Within HSE06 ΔSCF on r2SCAN+rVV10 geometries, a surface Zn atom (bonded to 2 F and O, and to F of the adsorbate; 1.1 Å below the adsorbate-free surface's top heavy atom) beside reacted WF6 (split into F5W (on O and Zn) and F (on Zn)) on fluorinated ZnO(10-10) surface of wurtzite, 11.9 F per nm² (surface coverage 0.75 nm⁻²) (remark: its lab check passed, but had no case like this; the surface is metastable, as it has a lower form; its calibration, in a metal, may not carry over; other products may be lower) is found to have a core-level Zn 2p3/2 binding energy (from the vacuum level of the adsorbate-free surface, calibrated to one measured line) of 1028.57 eV.
Within r2SCAN ΔSCF on r2SCAN+rVV10 geometries, a Zn atom (bonded to 2 C, and to 2 N of the surface) of intact adsorbed ZnEt2 on bare β-Si3N4(10-10) (coverage 0.76 per nm²) (remark: its lab check passed, but had no case like this; its calibration, in a metal, may not carry over; at best metastable, as a reacted form is lower) is found to have a core-level Zn 2p3/2 binding energy (from the vacuum level of the adsorbate-free surface, calibrated to one measured line) of 1025.68 eV.
Within HSE06 ΔSCF on r2SCAN+rVV10 geometries, a Zn atom (in C2H5Zn; bonded to C, and to Si of the surface) of the adsorbed product of the step Si-H* + ZnEt2 → Si-ZnEt* + C2H6 on H-terminated Si$_{0.5}$Ge$_{0.5}$(100)-(2×1) (one H per dimer atom) (surface coverage 0.82 nm⁻²) (remark: its lab check passed, but had no case like this; one random arrangement of the alloy; its calibration, in a metal, may not carry over; the product may have lower forms) is found to have a core-level Zn 2p3/2 binding energy (from the vacuum level of the adsorbate-free surface, calibrated to one measured line) of 1027.11 eV.
Within PBEsol ΔSCF on r2SCAN+rVV10 geometries, a surface Zn atom (bonded to 4 O; 2.6 Å below the adsorbate-free surface's top heavy atom) beside intact adsorbed (3-dimethylaminopropyl)dimethylindium on non-crystalline InGaZnO$_4$ carrying 6.9 OH per nm² of surface (surface coverage 0.86 nm⁻²) (remark: its lab check passed, but had no case like this; one small patch, and a learned potential made the glass; the surface is metastable, as it has a lower form; partly dissociated, with a bond stretched by over 18%; its calibration, in a metal, may not carry over; a bond of the surface opens) is found to have a core-level Zn 2p3/2 binding energy (from the vacuum level of the adsorbate-free surface, calibrated to one measured line) of 1025.71 eV.
Within HSE06 ΔSCF on r2SCAN+rVV10 geometries, a surface Zn atom (bonded to 3 S, and to Cl and Hf of the adsorbate; 0.5 Å below the adsorbate-free surface's top heavy atom) beside intact adsorbed HfCl4 on bare zinc-blende ZnS(110) (surface coverage 0.82 nm⁻²) (remark: its lab check passed, but had no case like this; its calibration, in a metal, may not carry over) is found to have a core-level Zn 2p3/2 binding energy (from the vacuum level of the adsorbate-free surface, calibrated to one measured line) of 1027.60 eV.